First-principles data

Compound, Space group, System, Functional, Remark, Electron band mass [m0]
SnGeSe2, -, "sheet, +1% biaxial strain in its plane", PBEsol+SOC, -, 0.18
Al1 O6 Sc3, R3, -, PBEsol, doubtful, 2.36